With ωB97M-V/SMD//B3LYP-D4 with 12 explicit outer waters, we obtain for [Ce(C10H12N2O8)(OH)]2− in water (roughly pentagonal bipyramidal, doublet, ligand bound by 2 amine N and 4 carboxyl O; ligand, in any protonation state: ethylenediaminetetraacetate) a total intrinsic atomic orbital charge on the outer waters of -0.83 e.

Calculations on the aqueous [Au(C3H3O4)(H2O)3]²⁺ ion (square planar, singlet, ligand bound by 1 carboxyl O, protonated at carboxyl O; ligand, in any protonation state: malonate) with ωB97M-V/SMD//B3LYP-D4 with 12 explicit outer waters (remark: a species may have a lower form) yield a total intrinsic atomic orbital charge on the outer waters of 0.77 e.

With ωB97M-V/SMD//B3LYP-D4 with 12 explicit outer waters, we obtain for [Hg(C5H7O2)(OH)(H2O)](aq) (T-shaped, singlet, ligand bound by 1 C; ligand, in any protonation state: acetylacetonate) a total intrinsic atomic orbital charge on the outer waters of -0.14 e.